Relaxed structures from a DFT study of interstitial Al at the C core of the basal 90° Shockley partial in SiC (P63mc)

They can include metastable forms and reference structures, such as a clean host or a free molecule. Learned potentials proposed many of the starting structures, and made any amorphous part.

The defect in the dipole's cell (AlC448Si448, net moment 1 μB), relaxed in r2SCAN:
897
Lattice="19.5527 -20.1928 -1.5565 17.7566 20.1928 1.5522 0 0 12.3107" pbc="T T T"
Si 9.009 -2.381 -0.163
C 17.565 -17.967 -0.022
Si 19.354 -17.343 -0.019
C 19.445 -15.451 -0.018
Si 15.932 -14.797 -0.017
Si 21.233 -14.822 -0.018
C 15.967 -12.908 -0.015
C 21.279 -12.92 -0.016
Si 14.203 -12.279 -0.014
Si 19.508 -12.289 -0.015
Si 24.843 -12.298 -0.019
C 14.206 -10.408 -0.013
C 19.521 -10.398 -0.013
C 24.861 -10.391 -0.014
Si 12.431 -9.796 -0.014
Si 17.743 -9.77 -0.012
Si 23.08 -9.751 -0.013
Si 28.431 -9.758 -0.014
C 12.421 -7.926 -0.018
C 17.727 -7.879 -0.009
C 23.077 -7.842 -0.009
C 28.44 -7.83 -0.008
Si 8.884 -7.336 -0.027
Si 14.184 -7.301 -0.014
Si 19.495 -7.243 -0.009
Si 24.858 -7.195 -0.008
Si 30.233 -7.206 -0.017
C 8.892 -5.479 -0.046
C 14.157 -5.431 -0.013
C 19.447 -5.354 -0.006
C 24.832 -5.284 -0.003
C 30.258 -5.289 -0.022
Si 10.662 -4.902 -0.012
Si 5.402 -4.798 -0.029
Si 15.898 -4.763 -0.006
Si 21.21 -4.706 -0.008
Si 32.077 -4.691 -0.015
Si 26.62 -4.617 0.031
C 10.686 -3.077 0.006
C 5.465 -2.92 -0.037
C 15.819 -2.874 -0.001
C 21.1 -2.811 -0.01
C 32.156 -2.786 -0.022
Si 14.044 -2.283 0.003
Si 3.748 -2.238 -0.024
Si 19.284 -2.2 -0.003
Si 24.647 -2.114 0.013
Si 30.369 -2.108 -0.032
C 13.891 -0.393 0.006
C 19.076 -0.315 0
C 35.982 -0.306 -0.018
Si 12.125 0.189 0.037
C 26.565 -2.683 0.091
Si 27.167 0.541 0.369
Si 9.862 0.034 1.257
C 8.082 -2.923 1.403
Si 25.079 0.539 1.404
C 20.213 -17.981 1.524
Si 22.018 -17.361 1.526
C 22.108 -15.464 1.522
C 16.798 -15.434 1.521
Si 18.575 -14.809 1.52
Si 23.906 -14.843 1.522
C 13.322 -12.884 1.526
C 18.619 -12.914 1.522
C 23.948 -12.932 1.523
Si 16.853 -12.284 1.523
Si 22.172 -12.292 1.523
C 11.548 -10.411 1.527
C 16.861 -10.403 1.526
C 22.189 -10.392 1.526
C 27.537 -10.402 1.526
Si 9.772 -9.802 1.524
Si 15.087 -9.784 1.527
Si 20.407 -9.762 1.527
Si 25.757 -9.748 1.526
C 9.769 -7.937 1.513
C 15.072 -7.904 1.528
C 20.395 -7.863 1.53
C 25.761 -7.828 1.53
Si 11.542 -7.336 1.528
Si 16.832 -7.265 1.531
Si 22.169 -7.224 1.53
Si 27.548 -7.186 1.535
C 11.537 -5.482 1.532
C 6.266 -5.424 1.511
C 16.789 -5.381 1.536
C 22.125 -5.33 1.533
C 27.556 -5.267 1.546
Si 8.037 -4.816 1.473
Si 13.287 -4.83 1.534
Si 18.541 -4.731 1.535
Si 23.896 -4.674 1.534
Si 29.383 -4.656 1.531
C 13.263 -2.966 1.545
C 2.871 -2.866 1.526
C 18.436 -2.838 1.538
C 23.783 -2.78 1.536
C 29.451 -2.759 1.53
Si 11.513 -2.416 1.537
Si 6.341 -2.293 1.49
Si 16.638 -2.227 1.547
Si 21.949 -2.174 1.535
Si 33.107 -2.176 1.521
C 6.234 -0.462 1.524
C 1.292 -0.318 1.537
C 21.702 -0.292 1.533
C 33.344 -0.283 1.494
Si 3.082 0.299 1.535
Si 19.905 0.328 1.544
Si 35.141 0.334 1.515
Si 29.918 0.395 1.521
C 3.323 2.191 1.537
C 19.727 2.22 1.545
C 8.748 2.264 1.476
Si 10.673 2.654 1.53
Si 5.139 2.812 1.52
Si 21.469 2.868 1.542
Si 31.849 2.893 1.539
C 10.655 4.616 1.541
C 5.233 4.708 1.534
C 16.064 4.705 1.546
C 21.395 4.753 1.546
C 31.914 4.779 1.539
Si 7.036 5.338 1.514
Si 12.445 5.289 1.546
Si 17.834 5.353 1.545
Si 28.421 5.46 1.546
C 7.066 7.249 1.532
C 12.432 7.211 1.545
C 17.795 7.249 1.544
C 23.117 7.289 1.547
C 28.422 7.324 1.541
Si 10.65 7.855 1.541
Si 16.008 7.865 1.545
Si 21.34 7.893 1.545
Si 26.648 7.921 1.548
C 10.655 9.773 1.543
C 16.004 9.761 1.544
C 21.329 9.772 1.542
C 26.642 9.782 1.539
Si 14.226 10.397 1.544
Si 19.556 10.398 1.542
Si 24.868 10.394 1.54
C 14.248 12.305 1.545
C 19.571 12.289 1.541
C 24.868 12.264 1.535
Si 16.037 12.927 1.543
Si 21.346 12.905 1.537
C 16.09 14.821 1.543
C 21.384 14.786 1.534
Si 17.884 15.448 1.541
C 17.989 17.345 1.541
Si 16.24 17.992 1.542
Si 27.659 -2.092 1.606
C 11.499 -0.579 1.571
C 16.426 -0.341 1.565
Si 14.608 0.267 1.593
C 14.381 2.161 1.557
C 30.075 2.288 1.555
C 24.907 2.39 1.551
Si 16.153 2.814 1.551
Si 26.658 2.995 1.6
C 26.66 4.85 1.572
Si 23.144 5.409 1.551
C 28.15 -0.239 1.736
Al 7.655 0.676 1.837
C 8.919 -0.461 2.75
Si 8.923 -2.307 2.945
Si 8.887 -7.325 3.044
C 8.892 -5.46 3.02
Si 24.687 -2.117 3.045
C 24.415 -0.235 3.001
C 30.809 -0.25 3.011
Si 32.55 0.36 3.046
C 6.062 2.117 3.037
C 17.56 -17.965 3.058
Si 19.349 -17.34 3.06
C 19.441 -15.447 3.059
Si 15.942 -14.783 3.061
Si 21.229 -14.82 3.059
C 15.973 -12.9 3.063
C 21.276 -12.919 3.061
Si 14.205 -12.28 3.066
Si 19.505 -12.288 3.062
Si 24.844 -12.296 3.062
C 14.208 -10.41 3.067
C 19.52 -10.397 3.066
C 24.861 -10.389 3.065
Si 12.434 -9.8 3.066
Si 17.742 -9.771 3.067
Si 23.081 -9.75 3.065
Si 28.431 -9.756 3.067
C 12.426 -7.935 3.064
C 17.726 -7.88 3.07
C 23.077 -7.842 3.068
C 28.441 -7.828 3.075
Si 14.185 -7.3 3.071
Si 19.494 -7.244 3.07
Si 24.859 -7.196 3.069
Si 30.233 -7.206 3.075
C 14.157 -5.431 3.078
C 19.445 -5.356 3.074
C 24.834 -5.287 3.07
C 30.26 -5.29 3.082
Si 10.65 -4.853 3.058
Si 5.415 -4.79 3.057
Si 15.895 -4.759 3.078
Si 21.208 -4.708 3.072
Si 32.084 -4.699 3.071
Si 26.623 -4.619 3.075
C 10.649 -2.987 3.066
C 5.497 -2.905 3.059
C 15.808 -2.867 3.088
C 21.093 -2.816 3.073
C 32.175 -2.804 3.073
C 26.573 -2.687 3.078
Si 3.762 -2.253 3.072
Si 14.024 -2.271 3.098
Si 19.28 -2.201 3.079
Si 30.407 -2.112 3.066
C 3.862 -0.355 3.116
C 19.063 -0.317 3.078
C 35.975 -0.304 3.068
Si 5.62 0.201 3.146
Si 0.47 0.32 3.085
Si 17.267 0.306 3.094
Si 22.56 0.363 3.051
C 11.636 2.071 3.096
C 17.073 2.199 3.087
C 22.354 2.249 3.083
C 32.7 2.254 3.071
C 27.52 2.379 3.146
Si 13.439 2.759 3.092
Si 18.826 2.843 3.082
Si 7.906 2.886 3.067
Si 24.069 2.934 3.101
Si 34.473 2.87 3.069
Si 29.269 3 3.09
C 7.929 4.741 3.074
C 13.365 4.663 3.086
C 18.739 4.73 3.083
C 24.028 4.806 3.101
C 29.294 4.852 3.08
Si 9.761 5.293 3.078
Si 15.148 5.324 3.084
Si 20.498 5.377 3.083
Si 25.779 5.45 3.106
Si 31.064 5.436 3.078
C 9.755 7.217 3.08
C 15.116 7.231 3.083
C 20.461 7.266 3.083
C 25.767 7.317 3.09
Si 7.972 7.873 3.077
Si 13.327 7.852 3.083
Si 18.68 7.879 3.082
Si 23.992 7.912 3.085
Si 29.307 7.919 3.081
C 13.328 9.761 3.083
C 18.67 9.767 3.081
C 23.984 9.779 3.079
Si 11.551 10.418 3.082
Si 16.896 10.397 3.082
Si 22.213 10.402 3.079
C 11.566 12.342 3.085
C 16.916 12.296 3.082
C 22.222 12.285 3.076
Si 13.364 12.948 3.082
Si 18.697 12.919 3.08
Si 23.997 12.892 3.071
C 13.407 14.849 3.082
C 18.748 14.809 3.08
Si 20.533 15.431 3.075
Si 15.216 15.464 3.082
C 15.317 17.363 3.081
Si 18.889 17.978 3.083
C 13.766 -0.387 3.165
Si 11.878 0.167 3.219
Si 27.869 0.567 3.44
Si 8.464 0.245 4.376
C 8.099 -2.975 4.505
Si 29.96 0.541 4.468
C 8.79 2.136 4.544
C 20.213 -17.976 4.595
Si 22.019 -17.352 4.599
C 22.105 -15.459 4.596
C 16.794 -15.435 4.599
Si 18.572 -14.808 4.599
Si 23.905 -14.845 4.594
C 13.319 -12.891 4.605
C 18.617 -12.913 4.601
C 23.945 -12.934 4.596
Si 16.852 -12.284 4.603
Si 22.171 -12.291 4.599
C 11.549 -10.411 4.604
C 16.86 -10.402 4.606
C 22.189 -10.392 4.603
C 27.537 -10.4 4.605
Si 9.773 -9.803 4.598
Si 15.086 -9.782 4.607
Si 20.408 -9.761 4.605
Si 25.758 -9.747 4.604
C 9.769 -7.939 4.584
C 15.071 -7.902 4.611
C 20.397 -7.861 4.608
C 25.761 -7.826 4.608
Si 11.538 -7.332 4.596
Si 16.832 -7.263 4.61
Si 22.172 -7.221 4.608
Si 27.544 -7.176 4.614
C 11.526 -5.473 4.596
C 6.27 -5.438 4.589
C 16.787 -5.379 4.616
C 22.132 -5.325 4.61
C 27.534 -5.243 4.625
Si 8.041 -4.843 4.559
Si 13.268 -4.813 4.612
Si 18.539 -4.73 4.614
Si 23.908 -4.667 4.607
Si 29.337 -4.605 4.607
C 2.879 -2.866 4.614
C 13.215 -2.933 4.628
C 18.433 -2.838 4.619
C 23.817 -2.764 4.599
C 29.333 -2.631 4.602
Si 11.447 -2.39 4.647
Si 6.406 -2.282 4.588
Si 16.637 -2.223 4.627
Si 21.96 -2.171 4.605
Si 33.117 -2.176 4.603
C 6.627 -0.382 4.626
C 1.317 -0.317 4.638
C 16.437 -0.337 4.637
C 21.703 -0.291 4.582
C 33.344 -0.284 4.601
Si 19.904 0.328 4.606
Si 35.138 0.336 4.61
Si 25.12 0.39 4.6
C 3.351 2.191 4.623
C 14.396 2.169 4.63
C 19.722 2.221 4.62
C 24.955 2.288 4.632
C 30.132 2.391 4.618
Si 10.688 2.687 4.617
Si 5.19 2.778 4.628
Si 16.16 2.82 4.625
Si 21.462 2.868 4.619
Si 31.882 2.937 4.612
C 10.656 4.622 4.62
C 5.247 4.688 4.613
C 16.068 4.71 4.623
C 21.392 4.755 4.622
C 26.658 4.837 4.648
C 31.933 4.808 4.614
Si 7.045 5.343 4.625
Si 12.451 5.291 4.623
Si 17.837 5.355 4.621
Si 23.138 5.422 4.627
Si 28.421 5.45 4.629
C 12.433 7.212 4.622
C 7.067 7.252 4.622
C 17.796 7.251 4.621
C 23.113 7.297 4.624
C 28.422 7.318 4.622
Si 10.651 7.857 4.62
Si 16.009 7.866 4.621
Si 21.338 7.897 4.621
Si 26.649 7.92 4.626
C 10.655 9.774 4.622
C 16.004 9.762 4.62
C 21.328 9.775 4.618
C 26.643 9.781 4.616
Si 14.226 10.4 4.62
Si 19.557 10.401 4.619
Si 24.869 10.396 4.616
C 14.248 12.308 4.621
C 19.573 12.292 4.618
C 24.871 12.269 4.609
Si 16.037 12.928 4.62
Si 21.35 12.909 4.616
C 16.09 14.823 4.62
C 21.392 14.793 4.614
Si 17.885 15.45 4.62
C 17.99 17.348 4.624
Si 16.239 17.992 4.622
Si 27.38 -2.063 4.672
Si 3.122 0.301 4.67
Si 14.63 0.276 4.66
Si 26.664 2.977 4.674
C 26.894 -0.231 4.799
C 11.067 -0.563 4.883
C 9.518 -0.54 5.632
Si 8.996 -2.376 6.005
C 17.56 -17.965 6.13
Si 19.348 -17.337 6.131
C 19.441 -15.445 6.135
Si 15.931 -14.796 6.139
Si 21.227 -14.816 6.134
C 15.966 -12.907 6.141
C 21.275 -12.916 6.137
Si 14.202 -12.278 6.142
Si 19.505 -12.286 6.139
Si 24.846 -12.302 6.135
C 14.205 -10.407 6.144
C 19.52 -10.396 6.143
C 24.863 -10.393 6.141
Si 12.43 -9.795 6.144
Si 17.743 -9.768 6.144
Si 23.082 -9.752 6.142
Si 28.432 -9.754 6.143
C 12.419 -7.924 6.142
C 17.727 -7.878 6.148
C 23.078 -7.843 6.146
C 28.441 -7.828 6.147
Si 8.887 -7.346 6.121
Si 14.179 -7.291 6.148
Si 19.495 -7.243 6.148
Si 24.859 -7.195 6.147
Si 30.233 -7.205 6.139
C 8.897 -5.497 6.097
C 30.258 -5.289 6.133
Si 10.657 -4.894 6.146
Si 5.417 -4.798 6.127
Si 21.21 -4.706 6.149
Si 32.076 -4.691 6.14
C 5.505 -2.908 6.122
C 21.1 -2.811 6.147
C 32.154 -2.786 6.133
Si 3.793 -2.236 6.15
Si 30.367 -2.108 6.123
C 24.238 -0.26 6.104
C 35.985 -0.305 6.142
C 30.628 -0.216 6.074
Si 22.497 0.353 6.13
Si 32.478 0.371 6.117
C 32.685 2.256 6.149
Si 7.95 2.744 6.13
Si 34.466 2.868 6.149
C 7.949 4.663 6.146
Si 23.997 12.884 6.149
C 14.146 -5.416 6.156
C 19.448 -5.354 6.151
C 24.832 -5.284 6.152
Si 15.889 -4.755 6.155
Si 26.62 -4.617 6.186
C 10.67 -3.065 6.167
C 15.796 -2.864 6.165
C 26.565 -2.683 6.246
Si 14.013 -2.262 6.171
Si 19.283 -2.199 6.154
Si 24.647 -2.114 6.168
C 13.812 -0.374 6.199
C 4.049 -0.341 6.199
C 19.075 -0.313 6.158
Si 5.943 0.245 6.241
Si 0.467 0.324 6.159
Si 17.263 0.309 6.174
C 6.094 2.144 6.176
C 11.69 2.114 6.16
C 17.071 2.202 6.168
C 22.346 2.249 6.153
C 27.509 2.357 6.225
Si 13.467 2.787 6.163
Si 18.827 2.842 6.162
Si 24.063 2.939 6.154
Si 29.262 2.949 6.172
C 13.38 4.683 6.163
C 18.74 4.73 6.161
C 24.025 4.808 6.158
C 29.288 4.821 6.166
Si 9.757 5.287 6.156
Si 15.158 5.334 6.161
Si 20.499 5.376 6.161
Si 25.779 5.448 6.18
Si 31.057 5.425 6.156
C 9.754 7.215 6.157
C 15.121 7.237 6.161
C 20.462 7.266 6.16
C 25.767 7.315 6.166
Si 7.974 7.877 6.158
Si 13.332 7.856 6.159
Si 18.681 7.88 6.16
Si 23.992 7.911 6.162
Si 29.307 7.92 6.159
C 13.331 9.762 6.159
C 18.671 9.767 6.158
C 23.984 9.779 6.155
Si 11.553 10.414 6.161
Si 16.896 10.397 6.159
Si 22.212 10.4 6.156
C 11.572 12.331 6.163
C 16.917 12.296 6.159
C 22.222 12.282 6.153
Si 13.366 12.946 6.162
Si 18.698 12.919 6.157
C 13.413 14.845 6.164
C 18.75 14.809 6.157
Si 20.536 15.432 6.158
Si 15.219 15.463 6.161
C 15.323 17.362 6.162
Si 18.897 17.978 6.168
Si 12.016 0.217 6.258
Si 27.167 0.541 6.525
Si 9.438 0.208 7.426
C 8.082 -3.023 7.538
Si 8.037 -4.872 7.62
C 33.337 -0.282 7.646
Si 25.08 0.539 7.559
C 8.966 2.101 7.605
C 20.204 -17.977 7.667
Si 22.008 -17.351 7.665
C 22.101 -15.457 7.67
C 16.797 -15.434 7.676
Si 18.574 -14.807 7.675
Si 23.9 -14.838 7.666
C 13.322 -12.885 7.681
C 18.618 -12.913 7.678
C 23.943 -12.93 7.673
Si 16.852 -12.284 7.679
Si 22.17 -12.29 7.676
C 11.548 -10.412 7.683
C 16.86 -10.402 7.681
C 22.188 -10.391 7.681
C 27.538 -10.401 7.679
Si 9.773 -9.803 7.68
Si 15.086 -9.782 7.683
Si 20.407 -9.761 7.682
Si 25.758 -9.749 7.68
C 9.768 -7.939 7.669
C 15.071 -7.901 7.684
C 20.396 -7.863 7.685
C 25.762 -7.829 7.685
Si 11.537 -7.33 7.686
Si 16.832 -7.262 7.686
Si 22.17 -7.224 7.685
Si 27.548 -7.185 7.69
C 11.521 -5.47 7.693
C 6.261 -5.447 7.667
C 16.787 -5.378 7.691
C 22.126 -5.33 7.687
C 27.556 -5.267 7.702
Si 13.256 -4.795 7.692
Si 18.539 -4.729 7.69
Si 23.897 -4.674 7.689
Si 29.382 -4.656 7.686
C 2.884 -2.868 7.679
C 13.188 -2.905 7.709
C 18.431 -2.836 7.693
C 23.784 -2.78 7.691
C 29.45 -2.759 7.685
Si 6.382 -2.35 7.677
Si 11.417 -2.318 7.702
Si 16.632 -2.221 7.702
Si 21.951 -2.173 7.689
Si 33.104 -2.175 7.675
C 1.326 -0.316 7.686
C 16.417 -0.334 7.719
C 21.706 -0.291 7.687
Si 3.137 0.305 7.696
Si 14.596 0.279 7.748
Si 19.91 0.33 7.697
Si 35.131 0.336 7.665
Si 29.916 0.395 7.676
C 3.336 2.199 7.689
C 14.386 2.173 7.716
C 19.728 2.222 7.7
C 30.074 2.288 7.71
C 24.907 2.39 7.706
Si 5.166 2.802 7.688
Si 10.755 2.757 7.691
Si 16.157 2.82 7.707
Si 21.47 2.869 7.696
Si 31.848 2.893 7.694
C 5.237 4.704 7.686
C 10.685 4.66 7.698
C 16.067 4.711 7.702
C 21.395 4.754 7.701
C 31.914 4.779 7.694
C 26.66 4.85 7.727
Si 7.047 5.319 7.677
Si 12.468 5.313 7.702
Si 17.837 5.355 7.7
Si 23.145 5.409 7.706
Si 28.421 5.46 7.701
C 7.07 7.239 7.689
C 12.44 7.224 7.7
C 17.796 7.251 7.699
C 23.117 7.289 7.701
C 28.422 7.324 7.697
Si 10.652 7.854 7.699
Si 16.01 7.868 7.7
Si 21.34 7.893 7.699
Si 26.648 7.921 7.703
C 10.655 9.773 7.7
C 16.005 9.763 7.699
C 21.329 9.771 7.695
C 26.643 9.782 7.694
Si 14.227 10.399 7.7
Si 19.557 10.399 7.697
Si 24.867 10.392 7.694
C 14.249 12.306 7.701
C 19.573 12.29 7.695
C 24.868 12.261 7.687
Si 16.038 12.927 7.699
Si 21.35 12.905 7.693
C 16.091 14.821 7.699
C 21.394 14.788 7.691
Si 17.886 15.448 7.698
C 17.991 17.344 7.701
Si 16.242 17.992 7.699
Si 27.659 -2.092 7.761
C 11.193 -0.427 7.789
Si 26.658 2.995 7.756
C 6.758 -0.514 7.899
C 28.149 -0.238 7.892
C 8.292 -0.523 8.677
Si 8.819 -2.356 9.085
Si 7.928 2.723 9.149
C 17.559 -17.966 9.211
Si 19.348 -17.341 9.21
C 19.441 -15.448 9.214
Si 15.942 -14.784 9.217
Si 21.228 -14.819 9.212
C 15.973 -12.9 9.219
C 21.276 -12.918 9.216
Si 14.205 -12.281 9.221
Si 19.506 -12.288 9.218
Si 24.845 -12.3 9.211
C 14.207 -10.41 9.221
C 19.52 -10.397 9.221
C 24.862 -10.391 9.219
Si 12.433 -9.799 9.22
Si 17.742 -9.771 9.221
Si 23.081 -9.752 9.22
Si 28.431 -9.757 9.222
C 12.425 -7.933 9.218
C 17.727 -7.88 9.223
C 23.077 -7.843 9.224
C 28.44 -7.829 9.23
Si 8.885 -7.335 9.205
Si 14.182 -7.293 9.221
Si 19.495 -7.244 9.224
Si 24.859 -7.197 9.224
Si 30.233 -7.206 9.231
C 8.883 -5.475 9.185
C 14.149 -5.417 9.223
C 19.447 -5.356 9.227
C 24.835 -5.288 9.225
C 30.259 -5.29 9.238
Si 5.41 -4.811 9.215
Si 10.628 -4.838 9.213
Si 15.89 -4.754 9.229
Si 21.209 -4.708 9.226
Si 32.083 -4.699 9.226
Si 26.623 -4.619 9.231
C 5.493 -2.932 9.218
C 10.587 -2.947 9.228
C 15.795 -2.861 9.238
C 21.095 -2.816 9.227
C 32.174 -2.804 9.228
C 26.573 -2.687 9.233
Si 14.006 -2.257 9.249
Si 3.775 -2.246 9.218
Si 19.283 -2.2 9.23
Si 24.688 -2.117 9.2
Si 30.406 -2.112 9.222
C 3.95 -0.345 9.235
C 19.07 -0.316 9.227
C 35.964 -0.303 9.209
C 24.416 -0.234 9.156
C 30.807 -0.25 9.166
Si 0.455 0.323 9.214
Si 17.277 0.31 9.24
Si 22.561 0.363 9.206
Si 32.548 0.36 9.201
C 6.048 2.139 9.211
C 17.076 2.203 9.242
C 22.354 2.25 9.238
C 32.699 2.254 9.226
Si 18.828 2.845 9.237
Si 34.471 2.87 9.223
Si 29.27 3 9.245
C 7.942 4.648 9.193
C 13.375 4.676 9.244
C 18.741 4.732 9.239
C 29.294 4.852 9.236
Si 9.752 5.278 9.232
Si 15.155 5.332 9.243
Si 20.499 5.377 9.239
Si 31.064 5.435 9.234
C 9.751 7.208 9.237
C 15.119 7.236 9.24
C 20.462 7.267 9.237
C 25.768 7.316 9.246
Si 7.973 7.874 9.228
Si 13.33 7.856 9.241
Si 18.681 7.879 9.237
Si 23.992 7.91 9.24
Si 29.307 7.918 9.237
C 13.329 9.764 9.24
C 18.671 9.767 9.236
C 23.983 9.777 9.234
Si 11.551 10.417 9.239
Si 16.896 10.397 9.237
Si 22.211 10.396 9.234
C 11.566 12.342 9.24
C 16.917 12.296 9.237
C 22.219 12.276 9.232
Si 13.363 12.948 9.238
Si 18.699 12.918 9.235
Si 23.993 12.877 9.226
C 13.406 14.848 9.237
C 18.751 14.808 9.234
Si 20.538 15.43 9.23
Si 15.214 15.464 9.236
C 15.313 17.362 9.233
Si 18.901 17.978 9.235
C 13.739 -0.373 9.305
Si 5.754 0.245 9.272
C 11.662 2.113 9.263
C 27.52 2.379 9.302
Si 13.455 2.777 9.258
Si 24.069 2.934 9.257
C 24.028 4.806 9.256
Si 25.779 5.45 9.261
Si 11.863 0.212 9.366
Si 27.869 0.567 9.596
Si 8.328 0.22 10.52
Si 29.96 0.541 10.624
C 20.209 -17.981 10.748
Si 22.01 -17.357 10.745
Si 23.903 -14.839 10.745
C 9.767 -7.936 10.746
Si 11.536 -7.33 10.748
C 6.259 -5.452 10.75
C 11.522 -5.469 10.742
Si 8.024 -4.856 10.72
C 8.061 -2.992 10.676
C 2.865 -2.87 10.749
C 1.282 -0.317 10.749
C 21.704 -0.292 10.736
Si 3.069 0.307 10.746
C 8.765 2.094 10.705
Si 5.151 2.804 10.746
Si 7.042 5.325 10.735
C 22.105 -15.462 10.75
C 16.796 -15.437 10.755
Si 18.575 -14.811 10.755
C 13.318 -12.891 10.76
C 18.619 -12.915 10.757
C 23.946 -12.93 10.751
Si 16.854 -12.285 10.759
Si 22.171 -12.291 10.755
C 11.548 -10.411 10.759
C 16.861 -10.403 10.761
C 22.189 -10.392 10.759
C 27.536 -10.405 10.757
Si 9.772 -9.802 10.757
Si 15.087 -9.783 10.759
Si 20.408 -9.761 10.76
Si 25.757 -9.749 10.759
C 15.072 -7.903 10.758
C 20.397 -7.861 10.763
C 25.76 -7.827 10.763
Si 16.833 -7.264 10.761
Si 22.172 -7.221 10.763
Si 27.543 -7.177 10.769
C 16.79 -5.381 10.764
C 22.132 -5.325 10.765
C 27.534 -5.243 10.781
Si 13.267 -4.815 10.764
Si 18.541 -4.731 10.766
Si 23.908 -4.667 10.763
Si 29.337 -4.605 10.763
C 13.213 -2.937 10.776
C 18.437 -2.839 10.768
C 23.817 -2.764 10.755
C 29.333 -2.631 10.758
Si 11.446 -2.389 10.791
Si 6.366 -2.293 10.76
Si 16.644 -2.224 10.772
Si 21.961 -2.171 10.759
Si 33.117 -2.176 10.757
Si 27.38 -2.063 10.828
C 6.547 -0.395 10.83
C 16.454 -0.337 10.774
C 33.343 -0.284 10.754
Si 14.657 0.278 10.787
Si 19.905 0.328 10.759
Si 35.137 0.335 10.759
Si 25.119 0.389 10.756
C 3.321 2.199 10.755
C 14.403 2.171 10.789
C 19.723 2.221 10.775
C 24.955 2.288 10.788
C 30.133 2.391 10.774
Si 10.676 2.674 10.778
Si 16.165 2.822 10.783
Si 21.463 2.868 10.774
Si 31.883 2.936 10.768
Si 26.664 2.976 10.83
C 10.646 4.612 10.778
C 5.233 4.705 10.757
C 16.07 4.711 10.78
C 21.392 4.755 10.777
C 26.658 4.837 10.803
C 31.934 4.807 10.77
Si 12.445 5.287 10.78
Si 17.838 5.356 10.778
Si 23.138 5.422 10.783
Si 28.421 5.449 10.785
C 7.067 7.242 10.758
C 12.43 7.209 10.777
C 17.797 7.251 10.777
C 23.113 7.297 10.779
C 28.422 7.317 10.778
Si 10.648 7.852 10.776
Si 16.01 7.867 10.778
Si 21.338 7.895 10.777
Si 26.649 7.92 10.782
C 10.654 9.771 10.777
C 16.004 9.762 10.776
C 21.327 9.772 10.774
C 26.643 9.78 10.773
Si 14.226 10.4 10.778
Si 19.556 10.398 10.775
Si 24.868 10.392 10.772
C 14.248 12.308 10.777
C 19.57 12.288 10.774
C 24.868 12.262 10.766
Si 16.037 12.927 10.775
Si 21.346 12.901 10.771
C 16.089 14.822 10.774
C 21.388 14.782 10.768
Si 17.883 15.448 10.771
C 17.986 17.345 10.768
Si 16.235 17.992 10.77
C 11.086 -0.56 10.992
C 26.893 -0.231 10.955
C 9.558 -0.572 11.689
C 30.631 -0.217 12.231
Si 7.862 2.801 12.236
C 3.858 -0.339 12.275
C 24.237 -0.26 12.26
Si 0.461 0.32 12.3
Si 5.64 0.255 12.291
Si 17.265 0.306 12.325
Si 22.495 0.353 12.287
Si 32.483 0.37 12.274
C 11.679 2.081 12.311
C 6.009 2.152 12.3
C 17.072 2.199 12.324
C 22.345 2.248 12.309
C 32.688 2.255 12.305
Si 13.459 2.784 12.321
Si 18.827 2.84 12.318
Si 24.063 2.938 12.31
Si 29.262 2.949 12.328
Si 34.469 2.866 12.305
C 7.921 4.695 12.271
C 13.373 4.677 12.32
C 18.74 4.729 12.317
C 24.025 4.808 12.314
C 29.288 4.821 12.322
Si 9.744 5.277 12.309
Si 15.153 5.331 12.318
Si 20.499 5.375 12.317
Si 25.779 5.447 12.335
Si 31.057 5.424 12.312
C 9.751 7.209 12.314
C 15.118 7.234 12.316
C 20.461 7.265 12.316
C 25.767 7.315 12.322
Si 13.327 7.85 12.316
Si 7.971 7.87 12.304
Si 18.68 7.878 12.316
Si 23.992 7.91 12.318
Si 29.307 7.92 12.314
C 13.329 9.758 12.315
C 18.67 9.766 12.315
C 23.983 9.778 12.313
Si 11.553 10.413 12.315
Si 16.895 10.396 12.315
Si 22.211 10.396 12.312
C 11.572 12.33 12.318
C 16.915 12.295 12.315
C 22.218 12.276 12.31
Si 13.366 12.945 12.318
Si 18.696 12.918 12.312
Si 23.993 12.875 12.306
C 13.413 14.845 12.319
C 18.745 14.807 12.31
Si 20.53 15.429 12.305
Si 15.218 15.463 12.315
C 15.323 17.361 12.314
Si 18.886 17.978 12.306
C 27.509 2.357 12.381
